Relaxed structures from a DFT study of amorphous W48N12O40; melt-quenched

They can include metastable forms, forms that only their symmetry keeps from distorting, and reference structures, such as a clean host or a free molecule. Many lattices were held, and may come from another functional. Learned potentials proposed many of the starting structures, and made any amorphous part.

A cell of the glass (17 N, 56 O and 67 W atoms), relaxed in PBEsol with its volume free:
140
Lattice="12.1469 0 0 0 12.1469 0 0 0 12.1469" pbc="T T T"
W 0.74 4.075 0.094
N 4.775 0.653 0.212
O 4.937 5.399 0.151
W 1.484 10.441 0.203
W 0.367 0.797 0.252
W 4.319 10.836 0.415
O 6.195 3.231 0.502
W 6.534 1.462 0.578
O 10.634 1.626 0.573
W 7.85 10.152 0.565
O 7.852 0.048 0.657
W 1.337 6.916 0.776
W 5.042 7.251 0.831
O 10.1 7.534 0.846
W 9.794 11.806 0.906
W 6.607 5.137 0.952
N 0.527 8.691 1.006
N 11.802 11.18 1.053
O 3.153 7.041 1.236
W 10.724 9.452 1.237
W 8.124 7.566 1.451
O 4.661 9.144 1.495
O 11.759 3.966 1.594
N 2.126 4.226 1.657
O 8.159 2.102 1.793
W 2.406 0.241 1.976
O 0.692 1.341 2.152
O 3.472 1.986 2.245
O 6.708 10.475 2.259
N 1.767 10.556 2.318
O 4.134 11.503 2.425
O 6.143 1.025 2.496
O 7.499 4.411 2.602
W 0.658 5.319 2.556
W 10.617 6.912 2.621
N 10.36 0.285 2.898
W 1.073 8.876 2.894
W 3.285 3.625 2.963
W 5.997 8.663 2.968
W 0.131 11.66 3.049
O 4.858 4.574 3.061
W 9.255 1.708 3.185
W 8.528 10.185 3.195
W 6.379 6.047 3.276
O 10.132 3.277 3.524
W 9.083 5.145 3.508
W 5.602 11.814 3.557
O 2.211 5.437 3.849
O 1.837 0.255 3.947
W 10.916 9.144 3.892
N 11.247 5.445 3.965
O 4.816 7.248 4.023
W 8.376 7.861 4.236
O 2.109 8.202 4.431
O 5.336 10.009 4.389
O 7.465 11.463 4.468
O 4.523 0.695 4.747
O 2.829 2.8 4.652
N 9.808 10.56 4.808
W 3.268 6.664 4.898
O 8.792 1.428 4.993
W 10.614 4.141 5.511
W 10.894 6.777 5.485
W 2.639 0.928 5.615
W 11.635 11.23 5.617
O 3.93 5.021 5.706
W 8.077 5.757 5.737
N 6.558 2.568 5.832
W 6.906 9.941 5.806
O 0.559 3.644 5.933
W 0.714 9.002 5.854
N 0.765 0.469 6.144
O 0.677 6.622 6.186
W 8.932 11.733 6.192
W 5.638 4.181 6.38
W 9.587 9.005 6.355
W 8.434 3.131 6.475
O 3.258 7.504 6.537
W 5.234 1.365 6.595
W 3.036 3.348 6.615
O 5.888 11.621 6.582
O 10.46 2.429 6.702
O 6.321 6.256 6.789
N 3.382 11.921 6.987
O 5.691 9.154 7.154
W 0.728 2.065 7.334
O 8.393 1.28 7.418
W 0.087 4.936 7.392
W 7.434 7.947 7.362
W 1.67 10.936 7.513
O 2.243 4.75 7.806
W 9.553 5.75 7.862
W 11.948 7.771 7.867
W 2.721 8.59 7.97
W 11.111 10.455 7.956
W 4.628 10.751 8.014
W 10.314 0.896 8.102
O 6.214 1.637 8.333
N 8.746 3.862 8.346
W 6.986 5.027 8.362
W 2.985 1.143 8.543
W 4.875 3.066 8.645
N 12.113 3.517 8.64
W 8.275 10.671 8.632
O 0.662 6.139 8.939
O 6.352 11.155 9.043
W 9.674 8.458 9.151
N 7.574 8.834 9.192
O 4.12 9.22 9.192
W 7.955 2.166 9.262
O 3.003 7.079 9.339
N 8.938 0.342 9.572
W 2.466 5.417 9.627
O 5.996 6.166 9.59
O 6.607 3.641 9.738
O 3.935 4.381 9.748
W 0.587 11.849 9.828
N 9.218 6.499 9.897
W 0.543 2.306 10.011
O 4.242 1.718 10.098
W 11.127 6.345 10.077
W 0.367 9.098 10.064
W 2.933 10.576 10.118
W 7.384 7.254 10.284
W 10.174 10.961 10.384
W 5.255 12.048 10.47
O 6.824 1.283 10.78
W 10.276 1.425 10.81
O 8.914 2.768 10.846
O 11.5 4.833 11.116
O 2.149 9.009 11.114
O 0.263 7.329 11.162
O 10.714 9.234 11.15
W 2.852 0.845 11.397
O 5.77 7.816 11.428
O 1.998 5.47 11.48
N 1.688 2.464 11.718
O 6.124 10.611 11.659
O 8.114 8.504 11.751
O 7.873 6.045 12.082

A cell of the glass (17 N, 56 O and 67 W atoms), relaxed in PBEsol with its volume free:
140
Lattice="12.3299 0 0 0 12.3299 0 0 0 12.3299" pbc="T T T"
O 6.758 2.421 0.17
O 10.54 4.086 0.162
N 2.414 5.854 0.184
O 9.267 1.792 0.336
W 6.17 4.403 0.442
W 9.301 6.663 0.431
W 7.687 0.517 0.513
O 5.73 0.054 0.809
O 4.522 3.183 0.817
O 2.406 9.235 0.753
W 6.107 10.237 1.043
O 12.172 1.837 1.121
W 6.453 7.567 1.079
O 11.932 8.871 1.071
W 8.605 9.049 1.061
N 8.109 11.012 1.058
O 2.382 1.139 1.161
O 5.183 5.846 1.306
W 11.097 3.198 1.617
O 0.617 6.883 1.748
W 10.882 10.475 1.748
W 3.743 0.035 1.78
O 2.526 3.905 1.751
O 0.434 11.239 1.905
W 3.88 8.69 2.146
O 6.915 4.224 2.276
O 12.315 4.375 2.281
O 4.604 10.592 2.278
W 1.68 5.488 2.39
O 9.673 6.129 2.366
W 10.95 7.712 2.423
O 10.401 12.241 2.412
O 7.752 0.959 2.618
O 3.126 6.787 2.565
N 4.852 1.103 2.879
O 9.957 2.574 2.872
W 3.988 2.881 2.859
W 8.133 7.23 3.083
W 5.135 6.661 3.158
O 2.587 11.801 3.157
O 4.55 4.676 3.425
O 2.274 9.171 3.359
O 11.734 9.592 3.472
W 1.181 10.583 3.467
W 9.469 0.726 3.787
N 4.895 8.442 3.879
W 9.637 9.397 3.881
W 6.377 1.492 3.956
O 2.755 2.496 3.992
W 6.331 3.962 4.083
O 11.585 6.612 4.069
O 1.657 5.327 4.174
N 7.746 9.005 4.19
N 6.759 6.437 4.268
O 9.392 11.297 4.374
O 8.169 3.974 4.875
N 10.75 1.384 5.048
O 8.001 0.964 5.112
W 6.309 8.291 5.154
O 0.794 10.956 5.243
N 5.436 0.767 5.529
O 12.247 3.883 5.471
W 0.197 5.919 5.484
O 10.208 8.839 5.7
N 5.566 4.439 5.85
O 1.012 7.656 5.806
O 5.396 9.971 5.968
W 11.799 2.266 6.191
W 4.975 2.598 6.367
O 2.9 11.984 6.398
O 0.887 1.07 6.47
O 3.008 2.879 6.541
W 4.72 11.586 6.48
W 7.45 3.726 6.603
O 5.834 7.117 6.733
N 11.272 5.877 6.848
W 7.054 1.062 6.918
O 7.487 8.986 6.891
O 1.859 5.578 6.998
O 8.684 6.853 6.953
W 0.824 11.421 7.104
W 9.451 8.652 7.381
O 11.414 11.477 7.545
W 5.349 5.386 7.586
W 1.672 7.769 7.564
N 9.004 4.372 7.744
O 9.017 10.591 7.686
W 2.675 1.262 7.76
O 10.911 2.411 7.786
O 0.832 9.549 7.753
O 8.743 0.732 7.902
W 2.914 4.05 8.229
W 9.952 6.139 8.338
W 7.178 7.473 8.302
W 0.335 5.845 8.369
O 3.303 8.417 8.372
W 9.044 2.573 8.574
N 1.454 2.654 8.637
N 1.747 11.959 8.722
W 5.06 0.165 8.835
W 5.901 2.69 8.848
W 7.349 10.307 8.825
N 3.749 5.739 8.87
N 5.872 8.871 8.858
W 7.429 4.839 9.017
W 11.852 8.572 9.046
W 10.277 10.777 9.134
W 4.387 10.045 9.298
W 4.646 7.356 9.596
W 7.621 0.538 9.722
W 0.667 1.118 9.683
N 11.281 4.86 9.684
O 11.367 12.284 9.895
W 0.659 3.774 10.052
W 4.906 4.607 10.285
W 9.155 8.12 10.35
W 2.281 5.875 10.405
O 2.693 10.266 10.379
W 2.906 12.27 10.35
W 9.613 4.988 10.828
W 11.725 6.627 10.766
N 0.316 8.553 10.894
W 6.548 8.904 10.936
W 9.918 0.836 11.011
O 11.847 2.222 10.986
W 8.21 2.741 11.026
W 7.101 6.297 11.106
W 5.721 11.582 11.211
O 3.264 1.767 11.297
W 5.178 2.158 11.256
W 8.567 10.838 11.295
W 10.939 9.371 11.603
W 3.958 9.389 11.777
W 2.822 3.895 12
W 4.249 6.8 12.024
W 1.269 1.862 12.061
O 10.516 11.312 12.213
O 3.652 11.618 12.183
O 8.113 4.876 12.328
W 1.409 7.593 12.324

A cell of the glass (17 N, 56 O and 67 W atoms), relaxed in PBEsol with its volume free:
140
Lattice="12.1793 0 0 0 12.1793 0 0 0 12.1793" pbc="T T T"
N 4.564 6.022 0.074
O 2.27 7.409 0.076
O 5.573 9.473 0.068
N 1.05 12.061 0.125
O 10.17 8.515 0.171
O 5.764 2.08 0.325
W 6.663 6.245 0.507
W 4.234 7.948 0.51
O 8.824 6.213 0.59
O 8.15 10.18 0.628
W 1.014 5.975 0.669
O 8.29 0.62 0.845
W 9.082 2.475 1.119
W 6.732 3.768 1.1
O 12.11 4.249 1.18
O 3.175 9.686 1.315
W 4.109 2.555 1.363
W 6.857 8.848 1.419
W 11.353 11.753 1.454
W 1.781 11.045 1.59
O 12.131 7.318 1.669
N 11.079 1.638 1.804
W 4.275 5.149 1.809
O 2.165 2.53 1.929
O 2.372 5.498 1.906
W 10.033 7.533 1.921
W 6.727 1.239 1.956
W 8.407 11.248 2.235
N 0.287 10.169 2.357
W 8.401 5.369 2.492
O 10.43 5.595 2.506
W 0.744 1.426 2.812
W 10.941 3.532 2.771
N 2.39 0.056 2.934
W 5.84 6.886 3.037
W 3.818 8.874 3.073
W 4.466 0.555 3.157
O 2.188 8.116 3.164
W 10.587 10.015 3.196
O 4.551 10.709 3.276
W 0.225 8.199 3.39
W 6.436 10.163 3.515
W 10.039 0.873 3.553
W 8.215 2.936 3.625
W 5.57 3.243 3.67
W 2.82 3.093 3.764
W 8.48 8.099 3.907
O 0.344 6.333 3.995
W 10.428 6.354 4.409
W 7.065 0.703 4.504
N 11.279 4.329 4.682
N 2.697 4.846 4.652
W 2.205 0.65 4.904
W 4.622 5.263 4.905
W 7.554 5.722 4.908
W 8.86 10.738 4.912
W 12.174 2.438 5.042
O 3.78 8.82 5.135
O 2.249 10.921 5.201
W 0.945 5.059 5.323
W 5.582 8.045 5.285
O 0.808 8.703 5.312
N 7.214 9.384 5.267
W 11.352 11.779 5.299
W 4.647 1.525 5.531
W 9.536 3.849 5.539
W 10.958 8.668 5.613
W 6.668 3.366 6.008
O 5.776 12.105 5.998
O 11.142 6.731 6.119
N 0.599 0.842 6.17
W 9.053 1.205 6.349
W 2.292 9.474 6.408
O 10.673 2.524 6.596
O 1.588 6.244 6.61
W 7.98 7.822 6.643
O 0.575 3.715 6.734
O 3.205 0.771 6.767
W 7.233 11.104 6.772
O 4.027 4.942 6.999
O 8.393 3.05 7.094
O 5.246 2.566 7.172
N 10.444 12.148 7.161
W 5.659 6.216 7.286
O 3.956 10.398 7.417
N 6.172 8.2 7.459
N 11.559 8.813 7.503
W 10.107 10.226 7.472
W 8.394 5.187 7.637
N 1.661 10.863 7.718
N 7.863 0.489 7.782
O 6.518 4.464 7.813
O 8.249 9.701 7.84
W 0.116 0.002 7.902
O 10.338 4.798 7.904
W 2.858 6.474 8.029
O 8.911 6.992 8.107
W 4.235 8.472 8.055
N 2.074 8.37 8.256
W 11.599 3.539 8.38
W 3.322 12.011 8.468
W 4.677 3.823 8.645
W 0.466 9.657 8.707
O 5.103 0.33 8.807
O 11.691 1.718 8.833
O 3.37 2.489 9.008
O 0.939 4.165 9.152
O 1.726 0.624 9.257
W 6.952 12.063 9.317
N 3.294 5.186 9.494
W 6.596 8.19 9.468
O 10.258 9.43 9.51
O 6.196 10.252 9.467
O 8.265 4.364 9.639
O 12.043 11.286 9.82
O 3.486 10.978 10.058
O 7.129 1.543 10.204
W 4.839 6.333 10.22
O 8.45 11.37 10.206
O 10.74 3.889 10.279
N 5.522 4.353 10.312
W 2.508 7.927 10.292
W 2.455 3.639 10.371
O 9.722 6.471 10.408
O 0.505 8.575 10.415
W 4.519 9.402 10.522
W 7.034 3.339 10.732
O 6.813 6.662 10.712
W 10.841 7.829 10.679
O 7.915 8.797 10.735
W 0.348 0.687 10.804
O 0.966 2.458 11.1
W 9.308 9.938 11.167
O 10.841 1.331 11.282
W 9.137 4.709 11.444
O 1.736 4.862 11.594
O 11.927 6.491 11.558
O 3.467 2.899 11.715
W 11.142 3.177 12.028
O 10.59 11.029 12.044
